Simulation summary

We ran rev-vdW-DF2//r2SCAN+rVV10 on the ligand transfer F* + CCl4 → Cl* + CFCl3, which hands Cl to a top Al atom (originally bonded to 5 F) on α-AlF$_3$(01-12) at the pentacoordinated surface site (surface area of 1.92 nm² per cell) (remark: not checked against measurements) and found that its E$_{ads}$ of the reactant prior to reaction (more negative = stronger binding) is -0.51 eV and its energy change from the separated reactants to the products as adsorbed, desorption not included is 0.08 eV.
We ran HSE06-D3(BJ)//r2SCAN+rVV10 on the ligand transfer Cl* + SiI(CH3)3 → I* + SiCl(CH3)3, which hands I to a top Hf atom (originally bonded to 4 O and 3 Cl) on HfO$_2$(-111) (monoclinic, chlorinated surface, 9.2 Cl/nm²) (surface area of 1.31 nm² per cell) (remark: not checked against measurements; includes the strain of a crowded layer) and found that its E$_{ads}$ of the reactant prior to reaction (more negative = stronger binding) is -0.60 eV.
We ran HSE06-D3(BJ)//r2SCAN+rVV10 with a CCSD(T) cluster correction on the etch step (*O)SiF3 + Cl(g) → *O• + SiClF3(g) (Cl• breaking the last Si-O back bond, from the Si side; once the site has reacted with 1 HF) on α-quartz SiO$_2$(0001) carrying 9.7 F per nm² (surface area of 1.44 nm² per cell) (remark: not checked against measurements; without the halogen atom's spin-orbit coupling) and found that its E$_{ads}$ of the reactant prior to reaction (more negative = stronger binding) is -0.14 eV, its ΔE (separated reactants → separated products) is 1.67 eV and its energy change from the separated reactants to the products as adsorbed, desorption not included is 1.26 eV.
When the etch step (*Si)(*SiH)2SiCl + HF(g) → (*Si)(*SiH)SiClF + *SiH2 (HF breaking the Si-Si chain bond) on Si(110), with one H on each top Si atom (1.25 nm² cell) is calculated with HSE06-D3(BJ)//r2SCAN+rVV10 with a ωB97M-V cluster correction (remark: not checked against measurements), the E$_{ads}$ = E(surface + reactant) − E(surface) − E(reactant) is -0.21 eV and the energy of the product state with respect to the non-interacting reactants is 0.14 eV.
When the reaction N-AlMe(NH2)* + NH3 → N-Al(NH2)2* + CH4 (co-reactant's ligand exchange; following N-H* + AlMe3 → N-AlMe2* + CH4 and then N-AlMe2* + NH3 → N-AlMe(NH2)* + CH4; the grafted Al is bonded to one N and two NH2 of the surface) on β-Si$_3$N$_4$(0001) terminated with 6.0 NH$_2$ and 6.0 NH groups per nm² (in-plane supercell area of 1.50 nm²) is calculated with HSE06-D3(BJ)//r2SCAN+rVV10 with a ωB97M-V cluster correction (remark: not checked against measurements), the E(pre-reaction complex) − E(surface) − E(gas-phase reactant) is -0.43 eV, the reaction energy with reactants and products at infinite separation is -0.89 eV, the net energy change for adsorption plus surface reaction, starting from separated reactants and excluding product desorption is -1.05 eV and the volatile by-product desorption energy is 0.16 eV.
When the reaction O-H* + Si(OMe)4 → O-Si(OMe)3* + MeOH (first ligand exchange) on hydroxylated α-Al$_2$O$_3$(0001) with 15.3 bridging OH per nm² (in-plane supercell area of 1.37 nm²) is calculated with r2SCAN+rVV10 (remark: not checked against measurements), the E(pre-reaction complex) − E(surface) − E(gas-phase reactant) is -0.87 eV, the reaction energy with reactants and products at infinite separation is -0.48 eV, the reaction energy ΔE at the best site sampled, with reactants and products at infinite separation is -0.65 eV, the net energy change for adsorption plus surface reaction, starting from separated reactants and excluding product desorption is -1.23 eV and the volatile by-product desorption energy is 0.75 eV.
When the reaction Si-H* + ZnEt2 → Si-ZnEt* + C2H6 (ligand exchange on a hydrogen-ended surface) on 4H-SiC(0001) with one H adatom on each top-layer Si (in-plane supercell area of 0.98 nm²) is calculated with rev-vdW-DF2//r2SCAN+rVV10 (remark: not checked against measurements; on the hexagonally stacked one of this polytype's two terraces), the E(pre-reaction complex) − E(surface) − E(gas-phase reactant) is -0.38 eV, the reaction energy with reactants and products at infinite separation is -0.80 eV, the net energy change for adsorption plus surface reaction, starting from separated reactants and excluding product desorption is -0.99 eV and the volatile by-product desorption energy is 0.19 eV.
We ran RPBE//r2SCAN+rVV10 on the reaction OH* + AcOH → OAc* + H2O (surface group's replacement) on hydroxylated β-Ga$_2$O$_3$(010) surface (5.8 terminal OH nm⁻², 5.8 bridging OH nm⁻²) (A = 1.37 nm² per surface cell) (remark: not checked against measurements) and found that its adsorption energy before reaction, E(adsorbed) − E(separated) is -0.26 eV, its energy of the separated products relative to the separated reactants is -0.25 eV, its E$_{rxn}$ with the gaseous product still adsorbed, relative to the separated reactants is -0.23 eV and its energy of desorption of the gaseous product is -0.02 eV.
We ran RPBE//r2SCAN+rVV10 on the reaction B(C2H5)3(g) + NH2* → NH(B(C2H5)2)* + C2H6(g) (exchange with a surface group; the two bonds swap partners) at a surface Al atom on otherwise bare AlN(10-10) surface (H on an adjacent N atom, 1.23 nm² surface cell) (remark: not checked against measurements) and found that its E(pre-reaction complex) − E(surface) − E(gas-phase reactant) is -0.44 eV, its reaction energy with reactants and products at infinite separation is -1.08 eV, its net energy change for adsorption plus surface reaction, starting from separated reactants and excluding product desorption is -0.89 eV and its volatile by-product desorption energy is -0.20 eV.
We ran r2SCAN+rVV10 on the reaction B2H6(g) → BH3* + BH3* (dissociative adsorption; the two halves go to neighbouring atoms of two dimers in one row) at whichever two nearby dimer atoms give the lowest path (bare Ge and bare Ge) on clean Ge(001) 2×1 (A = 2.56 nm² per surface cell) (remark: not checked against measurements) and found that its adsorption energy before reaction, E(adsorbed) − E(separated) is -0.35 eV, its overall reaction energy, from the separated reactants to the product is -0.04 eV and its reaction energy ΔE, separated reactants → product, at the most favorable site found is -0.44 eV.
When the reaction C3H8(g) → CH(CH3)2* + H* (dissociative adsorption; CH(CH3)2 goes to the Ga atom and H to the N atom) at two bonded surface atoms (bare Ga and bare N) on pristine GaN(11-20) (in-plane supercell area of 1.14 nm²) is calculated with r2SCAN+rVV10 (remark: not checked against measurements), the E(pre-reaction complex) − E(surface) − E(gas-phase reactant) is -0.52 eV and the ΔE from reactants at infinite separation to product is -0.89 eV.
When the reaction SiH4(g) → SiH3* + H* (dissociative adsorption) at two atoms of one trimer (bare As and bare As) on GaAs (111)B (clean, 2x2 reconstruction) (A = 1.66 nm² per surface cell) is calculated with rev-vdW-DF2//r2SCAN+rVV10 (remark: not checked against measurements), the adsorption energy before reaction, E(adsorbed) − E(separated) is -0.24 eV.
We ran HSE06-D3(BJ)//r2SCAN+rVV10 on the reaction AsH2C(CH3)3(g) + CH3* → AsHC(CH3)3* + CH4(g) (exchange with a surface group; the molecule's H atom bonds to the surface group's C atom, and the rest of the molecule stays on the surface) at a surface Ga atom on otherwise clean GaSb(110) (a neighbouring Sb bears H, 1.58 nm² cell) (remark: not checked against measurements) and found that its adsorption energy before reaction, E(adsorbed) − E(separated) is -1.33 eV, its energy of the separated products relative to the separated reactants is -1.10 eV, its E$_{rxn}$ with the gaseous product still adsorbed, relative to the separated reactants is -1.36 eV and its energy of desorption of the gaseous product is 0.25 eV.
We ran HSE06-D3(BJ)//r2SCAN+rVV10 on the reaction Zn(C2H5)2(g) + H* → ZnC2H5* + C2H6(g) (exchange with a surface group; the molecule's C atom bonds to the surface group's H atom, and the rest of the molecule stays on the surface) at a surface N adatom on H-covered InN(0001)-2×2 with N adatoms (1.30 nm² cell) (remark: not checked against measurements) and found that its adsorption energy before reaction, E(adsorbed) − E(separated) is -1.04 eV, its energy of the separated products relative to the separated reactants is -0.99 eV, its E$_{rxn}$ with the gaseous product still adsorbed, relative to the separated reactants is -1.38 eV and its energy of desorption of the gaseous product is 0.39 eV.
When the ligand transfer F* + SiCl4 → Cl* + SiFCl3, which hands Cl to a top Sc atom (originally bonded to 6 F) on ScF3(100) at its sixfold site (1.62 nm² cell) is calculated with rev-vdW-DF2//r2SCAN+rVV10 (remark: not checked against measurements), the E$_{ads}$ of the reactant prior to reaction (more negative = stronger binding) is -0.51 eV, the ΔE (separated reactants → separated products) is -0.35 eV, the energy change from the separated reactants to the products as adsorbed, desorption not included is -0.85 eV and the ΔE$_{des}$ of the gaseous product is 0.50 eV.
We ran rev-vdW-DF2//r2SCAN+rVV10 on the ligand transfer F* + CH3COCl → Cl* + CH3COF, which hands Cl to a top Zn atom (originally bonded to 4 F and 1 O) on fluorinated wurtzite ZnO(10-10), with 11.9 F per nm² (1.34 nm² cell) (remark: not checked against measurements; other bonds change too; the surface is metastable, as it has a lower form) and found that its E$_{ads}$ of the reactant prior to reaction (more negative = stronger binding) is -0.70 eV.
When the ligand transfer F* + Si(CH3)3(NMe2) → NMe2* + SiF(CH3)3, which hands NMe2 to a top Hf atom (originally bonded to 6 F) on (100) HfF$_4$ (surface area of 1.52 nm² per cell) is calculated with rev-vdW-DF2//r2SCAN+rVV10 (remark: not checked against measurements), the E$_{ads}$ of the reactant prior to reaction (more negative = stronger binding) is -1.45 eV, the ΔE (separated reactants → separated products) is -0.27 eV, the energy change from the separated reactants to the products as adsorbed, desorption not included is -0.85 eV and the ΔE$_{des}$ of the gaseous product is 0.58 eV.
We ran r2SCAN+rVV10 on the etch step *GaCl2 + HCl(g) → *GaCl2-Cl + H (on 1 P), where Cl is shared with Ga (HCl splitting its H-Cl bond; once the site has reacted with 2 HCl) on clean GaP(110) (surface area of 1.25 nm² per cell) (remark: not checked against measurements) and found that its E$_{ads}$ of the reactant prior to reaction (more negative = stronger binding) is -0.65 eV and its reaction energy ΔE$_r$ from the isolated reactants to the product is -0.94 eV.
We ran rev-vdW-DF2//r2SCAN+rVV10 on the ligand transfer F* + HBr → Br* + HF, which hands Br to a top La atom (originally bonded to 9 F) on (0001) LaF$_3$ (surface area of 1.33 nm² per cell) (remark: not checked against measurements) and found that its E$_{ads}$ of the reactant prior to reaction (more negative = stronger binding) is -0.42 eV, its ΔE (separated reactants → separated products) is -0.15 eV, its energy change from the separated reactants to the products as adsorbed, desorption not included is -0.61 eV and its ΔE$_{des}$ of the gaseous product is 0.47 eV.
We ran r2SCAN+rVV10 on the reaction N2H4 → NHNH2* + H* (dissociative adsorption) on unpassivated Al(111) surface (A = 1.10 nm² per surface cell) (remark: not checked against measurements) and found that its adsorption energy before reaction, E(adsorbed) − E(separated) is -0.92 eV and its overall reaction energy, from the separated reactants to the product is -1.24 eV.
We ran r2SCAN+rVV10 on the etch step (*GeH)(*Si)2Si(OH) + HF(g) → (*GeH)(*Si)2SiF + H2O(g) (HF replacing OH) on Si0.5Ge0.5(100), with OH on each dimer's Si and H on its Ge, on alternate sides of the row (at the Si that starts bonded to O at 1.66, Si at 2.35, Si at 2.36 and Ge at 2.47 Å, whose 1.66 Å bond breaks, 1.22 nm² cell) (remark: not checked against measurements; one random arrangement of the alloy) and found that its E$_{ads}$ = E(surface + reactant) − E(surface) − E(reactant) is -0.70 eV, its ΔE$_{rxn}$ with reactants and products at infinite separation is -0.40 eV, its energy of reaction from infinitely separated reactants to surface-bound products prior to desorption is -0.86 eV and its desorption energy E$_{des}$ of the volatile product is 0.47 eV.
We ran r2SCAN+rVV10 on the etch step CH3F(g) → CH3 (on 1 Mo) + F (on 1 Mo) (CH3F breaking its C-F bond) on pristine β-Mo$_2$N(001) (surface area of 1.44 nm² per cell) (remark: not checked against measurements; its electronic state is in doubt; r2SCAN+rVV10's magnetism here may be an artefact; the surface is metastable, as it has a lower form) and found that its E$_{ads}$ of the reactant prior to reaction (more negative = stronger binding) is -0.58 eV.
When the reaction NH3(g) + CH3* → NH2* + CH4(g) (exchange with a surface group; the molecule's H atom bonds to the surface group's C atom, and the rest of the molecule stays on the surface) at a surface Ga atom on clean GaN(10-10) apart from one Al atom occupying the nearest like top-layer site not bonded to the site (H on an adjacent N, 1.32 nm² surface cell) is calculated with r2SCAN+rVV10 (remark: not checked against measurements), the adsorption energy before reaction, E(adsorbed) − E(separated) is -2.04 eV, the energy of the separated products relative to the separated reactants is -0.82 eV and the E$_{rxn}$ with the gaseous product still adsorbed, relative to the separated reactants is -0.71 eV.
When the ligand transfer F* + Ga(CH3)3 → CH3* + GaF(CH3)2, which hands CH3 to a top In atom (originally bonded to 6 F) on (01-12) InF$_3$ (surface area of 1.17 nm² per cell) is calculated with r2SCAN+rVV10 (remark: not checked against measurements; a ligand has nearly transferred in the adsorbed state), the E$_{ads}$ of the reactant prior to reaction (more negative = stronger binding) is -1.39 eV.
When the etch step SF6(g) → F (on 2 Ta) + 4 F (each on 3 Ta) + SF (on 4 Ta) (SF6 breaking its S-F bond) on (110)-oriented tantalum with a clean surface (surface area of 1.23 nm² per cell) is calculated with rev-vdW-DF2//r2SCAN+rVV10 (remark: not checked against measurements), the E$_{ads}$ of the reactant prior to reaction (more negative = stronger binding) is -0.18 eV and the reaction energy ΔE$_r$ from the isolated reactants to the product is -15.22 eV.